First-principles data

[PBEsol on HSE06 geometries] carbon (C) (Fd-3m), Cr_C, charge 0, spin 1, about Td symmetry, nucleus: C with 4 C at 1.54 to 1.55 Å, 4.38 Å from the atom with the most spin, mean of 12 alike: isotropic ¹³C hyperfine coupling a = 0.43 MHz, axial ¹³C hyperfine coupling b (A∥ = a + 2b) = 0.23 MHz, net spin on the atom (in its Voronoi cell) = 0.000 electrons
[DD-PBE0 on HSE06 geometries] 3C-carborundum (F-43m), C_Si-O_C associate, 3C polytype, charge +1, spin 1/2, about C3v symmetry, nucleus: C with 4 Si at 1.87 to 1.89 Å, 3.55 Å from the atom with the most spin, mean of 3 alike: isotropic ¹³C hyperfine coupling a = 8.78 MHz, axial ¹³C hyperfine coupling b (A∥ = a + 2b) = 0.20 MHz, net spin on the atom (in its Voronoi cell) = 0.001 electrons